With PBE0-D3(BJ)//ωB97X-D3(BJ), we obtain for gaseous MoOS⁻ (quartet, anion of: oxosulfidomolybdenum) (remark: the doublet is spin-contaminated, so the true gap may differ much) an electronic energy of the doublet relative to the quartet of 0.53 eV.
With PBE0-D3(BJ)//ωB97X-D3(BJ), we obtain for gaseous RhF2(NH2)⁺ (quartet, cation of: amidodifluororhodium) (remark: the doublet is spin-contaminated, so the true gap may differ much; a ground state's spin is unsure) an electronic energy of the doublet relative to the quartet of 0.14 eV.
Calculations on gaseous IrO (name: iridium monoxide) with ωB97M-V//ωB97X-D3(BJ) (remark: the doublet is spin-contaminated, so the true gap may differ much; a ground state's spin is unsure) yield an electronic energy of the doublet relative to the quartet of 0.27 eV.
Calculations on gaseous TiBr (name: titanium monobromide) with B2GP-PLYP-D3(BJ)//ωB97X-D3(BJ) (remark: the doublet is spin-contaminated, so the true gap may differ much) yield an electronic energy of the doublet relative to the quartet of 0.38 eV.